Computed values

We ran r2SCAN + T-matrix and Boltzmann transport on a Fe interstitial in 3C-silicon carbide (space group No. 216) (neutral, 2 unpaired electrons) (remark: this method missed its lab check; leaves out scattering by the defect's spin or reorientation; may not be converged in the phonon mesh) and found that its threshold defect concentration (lowering the lattice thermal conductivity at 300 K by 10%) is 2e+18 cm⁻³ and its threshold defect concentration (lowering the lattice thermal conductivity at 300 K by 50%) is 4.6e+19 cm⁻³.